Simulation summary

trigonal Pd₃Cu₂Ag [P3̄m1]; SevenNet-0 (machine-learned potential); bulk modulus: 144 GPa
orthorhombic Zr₂AuGa [Pmmm]; DFT-HSE06; bulk modulus: 128 GPa
Zn6S3Se2Te [P-4m2]; Stillinger-Weber (force field); bulk modulus: 89 GPa
cubic Ca₆GeO₈ [Fm3̄m]; PET-OMat-S+D3(BJ) (machine-learned potential); bulk modulus: 109 GPa
MgZrIrTl [F-43m]; PET-MAD-S 1.6 (machine-learned potential); bulk modulus: 117 GPa
trigonal ZrAg₅O₃ [P31m]; DFT-PBEsol; bulk modulus: 95 GPa
SrTe2 [I4/mcm]; PET-OMAD-S (machine-learned potential); bulk modulus: 37 GPa
ScSbSe3 [P21/m]; DFT-PBEsol; bulk modulus: 27 GPa
rhombohedral HfMo₂Si₂C₅ [R3m]; PET-OMat-S (machine-learned potential); bulk modulus: 187 GPa
RbKS5 [Cm]; PET-OMat-S (machine-learned potential); bulk modulus: 7 GPa
monoclinic VP₂ [C2/m]; DFT-PBEsol; bulk modulus: 168 GPa
monoclinic Ir₂As₂TeSe [P2₁]; DFT-PBEsol; bulk modulus: 165 GPa